Formula & Symmetry & Functional & Result \\
\hline
SrPbHfTiO6 & I-4 & SevenNet-0+D3(BJ) (machine-learned potential) & highest Gamma-point phonon wavenumber of the calculated cell 803.5 1/cm \\
CsH$_{2}$AsO$_{4}$ & P2$_{1}$/m & PBEsol & highest Gamma-point phonon wavenumber of the calculated cell 2623 1/cm \\
Li$_{2}$TaNbO$_{6}$ & R3 & PBEsol & highest Gamma-point phonon wavenumber of the calculated cell 891.9 1/cm; mixing enthalpy with respect to R3c LiTaO$_{3}$ and R3c LiNbO$_{3}$ 1.800 meV per atom \\
Ti$_{2}$SnO$_{6}$ & C222 & WC & highest Gamma-point phonon wavenumber of the calculated cell 965.2 1/cm \\
Ti$_{2}$SiO$_{6}$ & C2 & PBEsol & highest Gamma-point phonon wavenumber of the calculated cell 1048 1/cm; mixing enthalpy with respect to P3221 SiO$_{2}$ and P3221 TiO$_{2}$ 4.566 meV per atom \\
AlInN2 & P-4m2 & r2SCAN & highest Gamma-point phonon wavenumber of the calculated cell 663.2 1/cm; mixing enthalpy with respect to F$\bar{4}$3m AlN and F$\bar{4}$3m InN 64.17 meV per atom \\
TeSe & P2 & LDA & highest Gamma-point phonon wavenumber of the calculated cell 178.2 1/cm \\
SiC & P$\bar{6}$m2 & PBEsol & highest Gamma-point phonon wavenumber of the calculated cell 887.5 1/cm \\
ordered Sn$_{0.25}$Si$_{0.75}$C & P$\bar{4}$3m & PBEsol+D3(BJ) & highest Gamma-point phonon wavenumber of the calculated cell 796.5 1/cm; mixing enthalpy with respect to F$\bar{4}$3m SnC and F$\bar{4}$3m SiC 84.45 meV per atom \\
ScGaO$_{3}$ & R3c & PBEsol & highest Gamma-point phonon wavenumber of the calculated cell 643.9 1/cm \\
Sn$_{2}$GeN$_{4}$ & P2$_{1}$/m & PET-OMat-S+D3(BJ) (machine-learned potential) & highest Gamma-point phonon wavenumber of the calculated cell 824.8 1/cm; mixing enthalpy with respect to P63/m Sn$_{3}$N$_{4}$ and P63/m Ge$_{3}$N$_{4}$ 34.02 meV per atom \\
ordered Sn$_{0.25}$Ge$_{0.75}$Se & Pm$\bar{3}$m & PBEsol & highest Gamma-point phonon wavenumber of the calculated cell 145.0 1/cm \\
ordered Na$_{0.75}$Li$_{0.25}$F & Pm$\bar{3}$m & r2SCAN & highest Gamma-point phonon wavenumber of the calculated cell 348.7 1/cm \\
Sn$_{3}$PbSeS$_{3}$ & P4/mmm & LDA & highest Gamma-point phonon wavenumber of the calculated cell 139.3 1/cm \\
CdHg$_{3}$I$_{5}$Br$_{3}$ & Pmm2 & MACE-MPA-0+D3(BJ) (machine-learned potential) & highest Gamma-point phonon wavenumber of the calculated cell 162.6 1/cm; mixing enthalpy with respect to Pmm2 CdHg$_{3}$I$_{8}$ and Pmm2 CdHg$_{3}$Br$_{8}$ 0.014 meV per atom \\
ordered Cd$_{0.25}$Hg$_{0.75}$Te & P$\bar{4}$3m & r2SCAN & highest Gamma-point phonon wavenumber of the calculated cell 140.7 1/cm; mixing enthalpy with respect to F$\bar{4}$3m CdTe and F$\bar{4}$3m HgTe 4.174 meV per atom \\